When the gas-phase dissociative ionization e⁻ + TaHF2 → TaF2 + H⁺ + 2 e⁻ is calculated with r²SCAN-D4//ωB97X-D3(BJ) (remark: not checked against measurements; a ground state's spin is unsure), the thermochemical threshold energy at 0 K is 16.74 eV.

We ran PBE0-D3(BJ)//ωB97X-D3(BJ) on electron-impact cracking of SiF2I2 gas to SiFI2⁺ + F + 2e⁻ (remark: not checked against measurements) and found that its thermochemical threshold energy at 0 K is 13.82 eV.

We ran B2GP-PLYP-D3(BJ)//ωB97X-D3(BJ) on the gas-phase dissociative electron attachment e⁻ + MoCl2(PMe3)2 → MoCl(PMe3)2 + Cl⁻ (remark: not checked against measurements; a ground state's spin is unsure) and found that its thermochemical threshold energy at 0 K is 1.02 eV.

When the gas-phase ion-pair formation e⁻ + W(CO)5(PH3) → W(CO)5⁻ + PH3⁺ + e⁻ is calculated with r²SCAN-D4//ωB97X-D3(BJ) (remark: not checked against measurements), the thermochemical threshold energy at 0 K is 8.94 eV.

We ran r²SCAN-D4//ωB97X-D3(BJ) on the gas-phase dissociative ionization e⁻ + AlH(nBu) → Al(nBu) + H⁺ + 2 e⁻ (remark: not checked against measurements) and found that its thermochemical threshold energy at 0 K is 15.90 eV.

When dissociative electron attachment to gas-phase AlCl3(CO) yielding Cl⁻ and AlCl2(CO) is calculated with CCSD(T)//ωB97X-D3(BJ) (remark: not checked against measurements), the thermochemical threshold energy at 0 K is 1.64 eV.

We ran PBE0-D3(BJ)//ωB97X-D3(BJ) on the EI fragmentation CS + e⁻ → S⁺ + C + 2e⁻ in the gas phase (remark: not checked against measurements) and found that its thermochemical threshold energy at 0 K is 17.61 eV.

When electron-impact cracking of TiHF gas to TiF⁺ + H + 2e⁻ is calculated with CCSD(T)//ωB97X-D3(BJ) (remark: not checked against measurements), the thermochemical threshold energy at 0 K is 9.82 eV.